Computed values

Calculations on Cu on Zn's site next to a vacancy of Zn in wurtzite ZnO (P63mc) (charge -1, spin 1, about Cs symmetry, nucleus: Zn with 4 O at 1.95 to 2.02 Å, 3.26 Å from the atom with the most spin, mean of 2 alike) with DD-PBE0 on HSE06 geometries yield a quadrupole coupling eQVzz/h of ⁶⁷Zn of 10.0 MHz and a net spin on the atom (in its Voronoi cell) of 0.003 electrons.